{"formula": "ordered In0.5Ga0.5P0.5Sb0.5", "sg": "No. 17", "case": "under biaxial strain of +1% in the (001) plane", "xc": "PET-OMat-S+D3(BJ) (machine-learned potential)", "strain energy [meV/atom]": 1.342, "average in-plane normal stress (+ tensile, − compressive) [GPa]": 0.759}
{"formula": "NbAs2", "sg": "No. 12", "case": "under biaxial strain of +1.2% in the (001) plane", "xc": "DFT-PBEsol", "strain energy [meV/atom]": 4.558, "average in-plane normal stress (+ tensile, − compressive) [GPa]": 3.475}
{"formula": "Cd5Zn2Se2Te5", "sg": "No. 160", "case": "uniaxially strained by +0.8% along [0001]", "xc": "Stillinger-Weber (force field)", "strain energy [meV/atom]": 0.410, "applied uniaxial stress (σ > 0 for tension) [GPa]": 0.541}
{"formula": "AgHg2GaTe4", "sg": "No. 121", "case": "under biaxial strain of -1.5% in the (001) plane", "xc": "DFT-PBEsol", "strain energy [meV/atom]": 2.054, "average in-plane normal stress (+ tensile, − compressive) [GPa]": -0.682}
{"formula": "Y2NiPdAs2", "sg": "No. 26", "case": "uniaxially strained by +1.6% along [010]", "xc": "PET-OMAD-S (machine-learned potential)", "strain energy [meV/atom]": 2.115, "applied uniaxial stress (σ > 0 for tension) [GPa]": 2.229}
{"formula": "Zn2OCl2", "sg": "No. 70", "case": "uniaxially strained by +1% along [001]", "xc": "DFT-PBEsol", "strain energy [meV/atom]": 0.505, "applied uniaxial stress (σ > 0 for tension) [GPa]": 0.970}
{"formula": "LuCuO3", "sg": "No. 57", "case": "shear strain of +1.5% between the [010] and [001] directions", "xc": "MACE-MPA-0 (machine-learned potential)", "strain energy [meV/atom]": 0.472, "shear stress τ [GPa]": 0.848}
{"formula": "MoGe2", "sg": "P6222", "case": "+1.5% biaxial strain in the (0001) plane, other dimensions held", "xc": "r2SCAN+D3(BJ)-ATM", "strain energy [meV/atom]": 7.986, "average in-plane normal stress (+ tensile, − compressive) [GPa]": 5.472}
{"formula": "CuZn2P2O8", "sg": "P-1", "case": "-1.2% biaxial strain in the (100) plane", "xc": "MACE-MPA-0 (machine-learned potential)", "strain energy [meV/atom]": 1.301, "average in-plane normal stress (+ tensile, − compressive) [GPa]": -1.522}
{"formula": "Sr2SnO4", "sg": "No. 138", "case": "under biaxial strain of +1.2% in the (001) plane", "xc": "DFT-r2SCAN", "strain energy [meV/atom]": 2.247, "average in-plane normal stress (+ tensile, − compressive) [GPa]": 2.175}
{"formula": "PdPtCu2O4", "sg": "No. 10", "case": "uniaxially strained by -2% along [001]", "xc": "DFT-r2SCAN", "remark": "doubtful", "strain energy [meV/atom]": 3.561}
{"formula": "Sn2GeSeTe2", "sg": "No. 156", "case": "under biaxial strain of -3% in the (0001) plane", "xc": "PET-MAD-S 1.6 (machine-learned potential)", "strain energy [meV/atom]": 8.624, "average in-plane normal stress (+ tensile, − compressive) [GPa]": -1.496}
{"formula": "InGaMgO4", "sg": "R3m", "case": "+1.6% biaxial strain in the (0001) plane, other dimensions held", "xc": "revTPSS", "strain energy [meV/atom]": 5.860, "average in-plane normal stress (+ tensile, − compressive) [GPa]": 5.504}
{"formula": "Ag2HgSiS3Te", "sg": "No. 8", "case": "under biaxial strain of -1% in the (010) plane", "xc": "PET-OMAD-S (machine-learned potential)", "strain energy [meV/atom]": 1.221, "average in-plane normal stress (+ tensile, − compressive) [GPa]": -0.852}
{"formula": "hexagonal close-packed Al", "case": "+1.6% axial strain along [0001] at fixed cross-section", "xc": "DFT-r2SCAN", "remark": "doubtful: the k-mesh, or the interpolation on it, may be too coarse", "strain energy [meV/atom]": 2.943, "applied uniaxial stress (σ > 0 for tension) [GPa]": 2.958}
{"formula": "BaTi2O5", "sg": "No. 62", "case": "(100) plane strained biaxially by +1.5%, remaining dimensions unchanged", "xc": "rigid-ion Morse (force field)", "strain energy [meV/atom]": 5.414, "average in-plane normal stress (+ tensile, − compressive) [GPa]": 4.010}
{"formula": "WIr5", "sg": "No. 38", "case": "under biaxial strain of +1.2% in the (100) plane", "xc": "PET-MAD-S 1.6 (machine-learned potential)", "strain energy [meV/atom]": 7.499, "average in-plane normal stress (+ tensile, − compressive) [GPa]": 6.678}
{"formula": "rhombohedral graphite (C)", "case": "uniaxially strained by -2% along [0001]", "xc": "rev-vdW-DF2", "strain energy [meV/atom]": 0.577, "applied uniaxial stress (σ > 0 for tension) [GPa]": -0.905}
{"formula": "Ga2Al2PAs3", "sg": "P3m1", "case": "+2% uniaxial strain along [0001], other dimensions held", "xc": "GFN1-xTB (tight binding)", "strain energy [meV/atom]": 3.296, "applied uniaxial stress (σ > 0 for tension) [GPa]": 2.316}
{"formula": "rock-salt CdS", "sg": "No. 225", "case": "under biaxial strain of +2.4% in the (111) plane", "xc": "DFT-r2SCAN", "strain energy [meV/atom]": 9.060, "average in-plane normal stress (+ tensile, − compressive) [GPa]": 3.113}
{"formula": "Hg7Se5Te2", "sg": "R3m", "case": "+0.75% biaxial strain in the (0001) plane", "xc": "DFT-r2SCAN", "strain energy [meV/atom]": 0.813, "average in-plane normal stress (+ tensile, − compressive) [GPa]": 0.573}
{"formula": "ordered HgS0.2Se0.2Te0.6", "sg": "No. 160", "case": "(0001) plane strained biaxially by +1.6%, remaining dimensions unchanged", "xc": "Stillinger-Weber (force field)", "strain energy [meV/atom]": 5.280, "average in-plane normal stress (+ tensile, − compressive) [GPa]": 1.680}
{"formula": "orthorhombic tridymite (SiO2)", "sg": "No. 20", "case": "under biaxial strain of +2.4% in the (010) plane", "xc": "TM", "strain energy [meV/atom]": 1.122, "average in-plane normal stress (+ tensile, − compressive) [GPa]": 0.860}
{"formula": "AlSiO3", "sg": "No. 162", "case": "under biaxial strain of +1% in the (0001) plane", "xc": "PET-MAD-S 1.6 (machine-learned potential)", "strain energy [meV/atom]": 2.832, "average in-plane normal stress (+ tensile, − compressive) [GPa]": 4.176}